Computed values

Task: estimate the BEEF-vdW result for intermetallic HfZrNb4Al8 (P4/mmm, #123).
Answer: ΔHf -0.39 eV per atom

Q: What does vdW-DF2 give for Ga3In2As3Sb2 (010) (Cm, #8) (t_film = 8.5 Å) (remark: doubtful: it includes the strain energy of another functional's geometry)?
A: The surface energy per unit area is 0.38 J m-2.

Q: What does HSE06 give for a Sn-for-Sb substitution in Y6FeSb2 (yttrium iron antimonide) (P-62m, #189) (16.7% Sn doping)?
A: The mean density of states in a window of roughly ±0.4 eV centred on EF is 0.576 states/eV per atom, the spin polarization around the Fermi energy is -12.67 %, the net spin magnetisation per cell is 1.572 Bohr magnetons and the maximum local spin moment is 2.931 Bohr magnetons.

Task: estimate the PBEsol result for K2SrZn2S4 (potassium strontium zinc sulfide) (C2/m, #12).
Answer: ΔHf -1.27 eV per atom

Q: What does PBEsol+D3(BJ) give for a (100)-oriented surface of SrCaGe (strontium calcium germanide) (P4/nmm, #129) (t_film = 12.2 Å)?
A: The CBM depth below vacuum is 2.85 eV.

Task: estimate the MACE-MPA-0 (machine-learned potential) result for intermetallic BaAu2Bi4 (P42/mnm, #136).
Answer: c44 16.35 GPa and Poisson's ratio νH in the Hill approximation 0.382

Task: estimate the PBEsol result for the (010) surface of BaPdIn (C2/m) (4.7 Å film).
Answer: mean density of states in a window of roughly ±0.2 eV centred on EF 0.624 states/eV per atom

Task: estimate the PBEsol result for BaAlNbO5 (C2/c).
Answer: volume per atom 14.0 Å³/atom

Q: What does r²SCAN+rVV10 give for a neutral Te vacancy (site 6 of 6) in Cd7STe6 (R3m) (42-atom cell, from the pure elements)?
A: The E_form is 2.74 eV.

Task: estimate the PET-OMat-S (machine-learned potential) result for an As-for-Se substitution (next to 3 Zr) in ZrHf2Se2Te4 (P3m1, #156) (1 out of 8) (remark: doubtful: it includes the strain energy of another functional's geometry).
Answer: ΔE_sub 1.52 eV

Task: estimate the HSE06 result for an Al-for-In substitution in Ba2AuInO4 (barium gold indium oxide) (P4/mmm, #123) (1 out of 4).
Answer: calculated largest Eg near the Fermi energy 3.080 eV and calculated occupied-unoccupied gap 3.080 eV

Task: estimate the HSE06 result for a (010)-oriented surface of Pb2HgS3 (lead mercury sulfide) (C2/m, #12) (t_film = 14.8 Å).
Answer: calculated Eg^dir 1.678 eV

Q: What does HLE17 give for the (010) surface of GaAlTe3 (Cc) (6.3 Å film)?
A: The calculated Eg^dir is 1.161 eV.

Q: What does PBEsol give for an Ir-for-Co substitution in C15 Co2Ti (1 out of 16)?
A: The mean density of states in a window of roughly ±0.4 eV centred on EF is 1.396 states/eV per atom.

Task: estimate the r²SCAN+rVV10 result for CsFeGaF6 (cesium iron gallium fluoride) (P312, #149).
Answer: maximum local spin moment 3.615 Bohr magnetons

Task: estimate the HSE06 result for intermetallic RhCo2NiAl4 (10-10) (R-3m, #166) (t_film = 4.7 Å).
Answer: mean density of states in a window of roughly ±0.2 eV centred on EF 0.315 states/eV per atom, spin polarization around the Fermi energy 21.25 % and maximum local spin moment 1.879 Bohr magnetons

Q: What does SevenNet-0 (machine-learned potential) give for an Al-for-Ge substitution (next to 5 Ge, 2 Mo and 3 Ti) in TiMo2Ge6 (titanium molybdenum germanide) (C222, #21) (1 out of 24)?
A: The ΔE_sub is -0.52 eV.

Q: What does PBEsol give for a neutral Ir-site vacancy in DyIr2Si2 (dysprosium iridium silicide) (I4/mmm, #139) (supercell of 25 atoms)?
A: The average nearest-neighbor outward relaxation at the defect site is -0.207 angstrom and the maximum change in position of a host atom is 0.212 angstrom.

Task: estimate the r2SCAN result for intermetallic FePt4Pd4 (110) (I4/mmm, #139) (t_film = 5.8 Å).
Answer: mean density of states in a window of roughly ±0.2 eV centred on EF 1.063 states/eV per atom, spin polarization around the Fermi energy -9.39 % and maximum local spin moment 3.582 Bohr magnetons

Q: What does r2SCAN give for a P-for-C substitution (site 2 of 3) in Ta4TiC5 (tantalum titanium carbide) (R-3m, #166) (1 out of 20)?
A: The ΔE_sub is 2.09 eV.

Task: estimate the r2SCAN result for a N-for-O substitution (site 2 of 3) in BaSrRhO3 (barium strontium rhodium oxide) (C2/m, #12) (1 out of 18).
Answer: mean density of states in a window of roughly ±0.4 eV centred on EF 0.484 states/eV per atom

Task: estimate the r²SCAN+rVV10 result for a La-for-Sr substitution in Sr2PdCuAs2 (strontium palladium copper arsenide) (P-6m2, #187) (1 out of 8) (remark: doubtful).
Answer: mean density of states in a window of roughly ±0.4 eV centred on EF 0.183 states/eV per atom

Q: What does PBEsol give for intermetallic SrAu2Zn2 (100) (P4/nmm, #129) (t_film = 6.8 Å)?
A: The surface energy per unit area is 0.84 J m-2.

Q: What does DD-r²SCANH give for a Ru-for-vanadium substitution in tetragonal VLaO4 (I41/amd, #141) (1 out of 6)?
A: The calculated occupied-unoccupied gap is 2.850 eV, the net spin magnetisation per cell is 1 Bohr magnetons and the maximum local spin moment is 0.691 Bohr magnetons.